First-principles data

an adlayer of CHC on Ru(0001), 1.02 nm² cell by rev-vdW-DF2 (remark: at best metastable in rev-vdW-DF2; a forced packing, past saturation) -> work function at a coverage of 10.8 per nm² 3.78 eV, mean Bader charge per adsorbate at 10.8 per nm² -0.48 e
cubic-phase TaN (100) surface, bare before adsorption, with 1.3 × 10¹⁴ Cl atoms/cm² adsorbed, 0.77 nm² cell by r²SCAN+rVV10 (remark: the starting surface has a lower form) -> work function 4.13 eV, change in surface work function compared with the surface before modification 1.01 eV
Pt (Fm-3m), free-standing 0.73 nm diameter [111] nanowire, 19 atoms per repeat by DFT (PBEsol) (remark: this method missed its lab check on elements' work functions) -> work function 5.13 eV
aluminium (Fm$\bar{3}$m, #225), free-standing (111) slab, 0.69 nm thick,, 3 atomic layers, with 7.3 N atoms/nm² adsorbed in an ordered layer on the top face by RPBE on rescaled r²SCAN geometries (remark: this method missed its lab check on elements' work functions) -> average work function of the top and bottom surfaces 4.25 eV
pseudomorphic Re/Pt(100), 1 monolayer by r²SCAN+rVV10 -> work function 5.53 eV, shortest distance between the first layer and substrate Pt atoms 2.65 Å, Bader atomic charge averaged over the first layer 0.33 e, unsigned Hirshfeld spin moment per atom in the outermost layer 0.00 Bohr magnetons, first moment of the top layer's d-projected DOS relative to E$_{F}$ -0.95 eV
I/Ag(111) with 1.2 I atoms nm⁻² adsorbed on the originally clean surface, 0.86 nm² cell by rev-vdW-DF2//r²SCAN+rVV10 (remark: r2SCAN+rVV10 missed its lab check on level shifts) -> work function 4.87 eV, change in surface work function compared with the surface before modification 0.13 eV
ruthenium monoaluminide (Pm$\bar{3}$m, #221), free-standing (110) slab, 2.95 nm thick,, 14 atomic layers, with 7.9 N atoms/nm² adsorbed in an ordered layer on the top face by PBEsol on rescaled r²SCAN geometries (remark: this method missed its lab check on elements' work functions) -> average work function of the top and bottom surfaces 5.26 eV
atomic nitrogen adsorbate layer on the Sc/Si-terminated ScSi(010) slab (bulk cell with c < a < b), 1.16 nm² cell by rev-vdW-DF2 (remark: the surface itself rearranges; the thin slab's top layer has slid) -> work function at a coverage of 13.8 per nm² 2.92 eV, mean Bader charge per adsorbate at 13.8 per nm² -2.06 e
SiF adlayer on the Si-terminated TaSi$_{2}$(10$\bar{1}$2) surface, 1.53 nm² cell by rev-vdW-DF2 (remark: the surface itself rearranges; at best metastable in rev-vdW-DF2) -> work function at a coverage of 12.4 per nm² 6.42 eV, mean Bader charge per adsorbate at 12.4 per nm² -0.09 e
CoAl (Pm-3m), free-standing 0.85 nm diameter [110] nanowire, 20 atoms per repeat, as Al10Co10 by RPBE on rescaled PBEsol geometries (remark: this method missed its lab check on elements' work functions) -> work function 4.21 eV
Si-terminated C54-TiSi$_{2}$(111) with an adlayer of I atoms, 1.36 nm² cell by rev-vdW-DF2 -> work function at a coverage of 0.7 per nm² 4.79 eV, mean Bader charge per adsorbate at 0.7 per nm² -0.39 e, work function at a coverage of 2.2 per nm² 4.90 eV, mean Bader charge per adsorbate at 2.2 per nm² -0.39 e, work function at a coverage of 3.7 per nm² 4.79 eV, mean Bader charge per adsorbate at 3.7 per nm² -0.38 e
tantalum monophosphide (I4$_{1}$md, #109), free-standing [100] NW (diameter 0.6 nm), 6 atoms per repeat, as Ta3P3 by RPBE on rescaled r²SCAN geometries (remark: this method missed its lab check on elements' work functions) -> work function 3.93 eV
F/Cu(111) with 27.3 F atoms nm⁻² adsorbed on the originally clean surface, 0.66 nm² cell by rev-vdW-DF2//r²SCAN+rVV10 (remark: a rebuilt layer, which a real surface needn't reach; its electronic state is in doubt; r2SCAN+rVV10 missed its lab check on level shifts) -> work function 6.25 eV, change in surface work function compared with the surface before modification 1.19 eV
cobalt monosilicide (P2$_{1}$3, #198), free-standing (110) slab, 0.62 nm thick,, 12 atomic layers, both faces Si-terminated and cut 0.58 Å above the next Co/Si layer by PBEsol on rescaled r²SCAN geometries (remark: this method missed its lab check on elements' work functions) -> work function 5.06 eV
pseudomorphic Pd/Ag(111), 2 monolayers by r²SCAN+rVV10 -> work function 5.22 eV, shortest distance between the first layer and substrate Ag atoms 2.79 Å, Bader atomic charge averaged over the first layer -0.04 e, unsigned Hirshfeld spin moment per atom in the outermost layer 0.36 Bohr magnetons, first moment of the top layer's d-projected DOS relative to E$_{F}$ -1.58 eV
pseudomorphic Au on bare TiN(100), 2 monolayers by r²SCAN+rVV10 -> work function 5.37 eV, shortest distance between the first layer and substrate Ti atoms 2.72 Å, Bader atomic charge averaged over the first layer -0.18 e, unsigned Hirshfeld spin moment per atom in the outermost layer 0.00 Bohr magnetons, first moment of the top layer's d-projected DOS relative to E$_{F}$ -3.30 eV